PBE+D3 gives a Te-for-As substitution (Te_As) in BaZnAsF (P4/nmm, tetragonal) (25% Te) a theoretical highest occupied to lowest unoccupied eigenvalue gap of 0.000 eV.

LDA gives an In-for-Ge substitution (In_Ge) in ordered Ge1.5Si1.5N4 (R3, rhombohedral) (1 in 6) a theoretical highest occupied to lowest unoccupied eigenvalue gap of 0.000 eV.

GGA-PBE gives C substituting for N (site 3 of 4) in YSc2N3 (C2/m) (1 in 12) a theoretical highest occupied to lowest unoccupied eigenvalue gap of 0.000 eV.

PBE+D3(BJ) gives a Bi-for-W substitution (Bi_W) (site 3 of 4) in ordered WSe1.75Te0.25 (Pm, monoclinic) (25% Bi) a theoretical highest occupied to lowest unoccupied eigenvalue gap of 0.000 eV.

GGA-PBE predicts that Si substituting for As (site 2 of 4) in In3AlAs4 (R3m) (25% Si) has a theoretical highest occupied to lowest unoccupied eigenvalue gap of 0.000 eV.

HSE06+D4 predicts that a Ga-for-Zn substitution (Ga_Zn) in Cd3ZnSe2Te2 (P3m1, trigonal) (1 in 4) has a theoretical highest occupied to lowest unoccupied eigenvalue gap of 0.000 eV.

WC gives a N-for-O substitution (N_O) (3-fold site) in SrSnO3 (Imma, orthorhombic) (1 in 24) a theoretical highest occupied to lowest unoccupied eigenvalue gap of 0.359 eV.

vdW-DF-cx gives an I-for-S substitution (I_S) (site 2 of 3) in Pb3Sn2S5 (C2/m, monoclinic) (1 in 15) a theoretical highest occupied to lowest unoccupied eigenvalue gap of 0.000 eV.

LDA predicts that ordered GaSb0.5As0.5 (Pmm2, orthorhombic) has a theoretical highest occupied to lowest unoccupied eigenvalue gap of 0.000 eV.

GGA-PBEsol gives a neutral missing P atom (v_P) (site 1 of 2) in ordered Ta0.5Nb0.5P (Pc, monoclinic) (32-atom cell) a theoretical highest occupied to lowest unoccupied eigenvalue gap of 0.000 eV.

PBE+D3(BJ) predicts that a neutral missing W atom (v_W) (site 1 of 3) in ordered W0.75Mo0.25Se2 (Pmm2, orthorhombic) (24-atom cell) (remark: doubtful: the moment doesn't fit the electron count, so bands are partly filled on this k-mesh) has a theoretical highest occupied to lowest unoccupied eigenvalue gap of 0.000 eV.

PBE+D3(BJ) predicts that a Sn-for-Bi substitution (Sn_Bi) (site 1 of 3) in Bi3SbSe3Te3 (P1, triclinic) (1 in 9) has a theoretical highest occupied to lowest unoccupied eigenvalue gap of 0.000 eV.

HSE06+D3(BJ) predicts that a Cl-for-O substitution (Cl_O) (site 5 of 5) in NbVO5 (Cc, monoclinic) (1 in 20) has a theoretical highest occupied to lowest unoccupied eigenvalue gap of 2.196 eV, a total spin moment per cell of 1 μB and a largest on-site spin moment of 0.657 μB.

LDA gives HfSSe (P3m1) a theoretical highest occupied to lowest unoccupied eigenvalue gap of 0.124 eV.

PBE+rVV10L predicts that Mg substituting for Si (site 6 of 8) in SnSi2 (P3m1) (1 in 32) has a theoretical highest occupied to lowest unoccupied eigenvalue gap of 0.000 eV.

GGA-PBE gives a neutral missing In atom (v_In) (next to 2 As and 2 P) in In6PAs4Sb (Pm, monoclinic) (24-atom cell) a theoretical highest occupied to lowest unoccupied eigenvalue gap of 0.000 eV.

LDA predicts that a neutral In vacancy in InGa2As2Sb (Cm) (under -1% of biaxial strain in the (001) plane (on the ordered crystal's own axes), 30-atom cell) has a theoretical highest occupied to lowest unoccupied eigenvalue gap of 0.000 eV.

r²SCAN gives a 2D sheet of Ti3SnS8 a theoretical highest occupied to lowest unoccupied eigenvalue gap of 0.106 eV.

r²SCAN predicts that a Bi-for-Pt substitution (Bi_Pt) (next to 6 Se) in PtSSe (P3m1, trigonal) (1 in 8) (remark: doubtful: the moment doesn't fit the electron count, so bands are partly filled on this k-mesh) has a theoretical highest occupied to lowest unoccupied eigenvalue gap of 0.000 eV.

HSEsol predicts that a neutral missing Ge atom (v_Ge) (site 5 of 9) in ordered Ge0.9Si0.1 (Cm, monoclinic) (30-atom cell) (remark: doubtful: the moment doesn't fit the electron count, so bands are partly filled on this k-mesh) has a theoretical highest occupied to lowest unoccupied eigenvalue gap of 0.000 eV, a total spin moment per cell of 1 μB and a largest on-site spin moment of 0.125 μB.

GFN1-xTB (tight binding) gives an As-for-Ge substitution (As_Ge) (site 2 of 7) in ordered Ge0.875Si0.125 (R3m, rhombohedral) (3.57% As) a theoretical highest occupied to lowest unoccupied eigenvalue gap of 0.000 eV.

TPSS predicts that a Bi-for-W substitution (Bi_W) in WMoS2Te2 (P3m1, trigonal) (1 in 4) has a theoretical highest occupied to lowest unoccupied eigenvalue gap of 0.000 eV.

GGA-PBE predicts that Ge (P-3m1, trigonal) (under -2% of biaxial strain in the (0001) plane) has a theoretical highest occupied to lowest unoccupied eigenvalue gap of 0.000 eV.

r2SCAN+SOC predicts that a neutral missing Hf atom (v_Hf) in HfPtSi (Pnma, orthorhombic) (24-atom cell) has a theoretical highest occupied to lowest unoccupied eigenvalue gap of 0.000 eV.